Within rev-vdW-DF2, the elementary step AlH(CH₂CHCH₂)* + * → AlH* + CH₂CHCH₂* on Al-terminated Ni₂Al₃(10-11) (remark: this method missed its lab check; the saddle has no imaginary mode on a rigid slab; the barrier may be too low, as DFT didn't follow the whole path; the barrier may be far too high, as the path may not begin at the reactant's lowest pose) is found to have an energy barrier for the surface reaction from the adsorbed initial state of 0.70 eV.
Within rev-vdW-DF2, Al(C₂H₅)Cl* → Al(C₂H₅)* + Cl* on Al/Cu-terminated η2-CuAl(001) (axes b < c < a) (remark: this method missed its lab check) is found to have an energy barrier for the surface reaction from the adsorbed initial state of 0.52 eV.
CH₂CHCH* → CH₂CCH* + H* on Al/Rh-terminated RhAl(110) with 5.9 preadsorbed Al(CH₃) per nm² (1.01 nm² cell) was studied in RPBE//rev-vdW-DF2 (remark: the layer rearranges into a higher form than its reference, and a lower one may exist; an adsorbed state may be short-lived; the barrier may be far too high, as the path may not begin at the reactant's lowest pose; only an estimate, as no saddle converged), where its energy barrier for the surface reaction from the adsorbed initial state equals 1.40 eV.
the reaction HCN* → CH* + N* on Al-terminated D023-ZrAl3(110) was studied in r²SCAN+rVV10//rev-vdW-DF2 (remark: the same calculation in rev-vdW-DF2 missed its lab check), where its energy barrier for the surface reaction from the adsorbed initial state equals 0.58 eV and its saddle-point energy with respect to the gaseous reactant equals -1.32 eV.
the reaction Al(N(CH3)2)(Cp)* → Al(N(CH3)2)* + (Cp)* on Al/Ru-terminated RuAl(110) was studied in optB88-vdW//rev-vdW-DF2 (remark: the same calculation in rev-vdW-DF2 missed its lab check; an adsorbate's ring lies on the surface, and has nearly left its metal), where its energy barrier for the surface reaction from the adsorbed initial state equals 0.41 eV.
Within r²SCAN+rVV10//rev-vdW-DF2, the reaction CHCHCCCHCHCC* → CCHCCCHCHCC* + H* on Rh(100) (remark: the same calculation in rev-vdW-DF2 missed its lab check) is found to have an energy barrier for the surface reaction from the adsorbed initial state of 0.66 eV.
the elementary step cyclo[CH(SiI₃)CHCHCHCH]* → (Cp)* + SiI₃* on Mo/Si-terminated (110) tetragonal MoSi₂ was studied in RPBE//rev-vdW-DF2 (remark: the path may rise further; only an estimate, as no saddle converged), where its energy barrier for the surface reaction from the adsorbed initial state equals 0.71 eV and its saddle-point energy with respect to the gaseous reactant equals -0.47 eV.
Within RPBE//rev-vdW-DF2, the reaction SiH3N(C(CH3)(NCH3))(CH3)* → SiH2N(C(CH3)(NCH3))(CH3)* + H* on Sc/Si-terminated ScSi(010) (axes c < a < b) (remark: it probably has a faster way to split) is found to have an energy barrier for the surface reaction from the adsorbed initial state of 0.31 eV and a saddle-point energy with respect to the gaseous reactant of -0.56 eV.
Within optB88-vdW//rev-vdW-DF2, the reaction TaH(NH3)Cp2* → TaH(NH2)Cp2* + H* on N-terminated ε-TaN(10-11) (remark: the same calculation in rev-vdW-DF2 missed its lab check; an adsorbate's ring lies on the surface, and has nearly left its metal) is found to have an energy barrier for the surface reaction from the adsorbed initial state of 0.64 eV.
the reaction (Cp)* → cyclo[CCHCHCHCH]* + H* on Si-terminated NiSi2(111) precovered with 5.2 CH3 per nm² (1.15 nm² cell) was studied in rev-vdW-DF2 (remark: this method missed its lab check on clean surfaces' barriers), where its energy barrier for the surface reaction from the adsorbed initial state equals 1.25 eV, its activation barrier for the back reaction starting from separately adsorbed products equals 1.23 eV and its transition-state destabilization relative to the clean surface, both energies referenced to the gas (positive = less stable) equals 0.53 eV.
Within rev-vdW-DF2, breakdown of Zn(C₂H₅)₂* into Zn(C₂H₅)* and C₂H₅* on an Ru(0001) surface carrying a preadsorbed Zn layer of 15.7 atoms per nm² (1.02 nm² cell) (remark: this method missed its lab check on clean surfaces' barriers) is found to have an energy barrier for the surface reaction from the adsorbed initial state of 0.13 eV and a saddle-point energy with respect to the gaseous reactant of -0.36 eV.
Within rev-vdW-DF2, the reaction Ir(CH2CHCHCH2)(Cp)* → Ir(cyclo[CCHCHCHCH])(CH2CHCHCH2)* + H* on Ir(211) precovered with 7.7 NH per nm² (1.82 nm² cell) (remark: this method missed its lab check on clean surfaces' barriers) is found to have an energy barrier for the surface reaction from the adsorbed initial state of 1.18 eV and a transition-state destabilization relative to the clean surface, both energies referenced to the gas (positive = less stable) of 3.38 eV.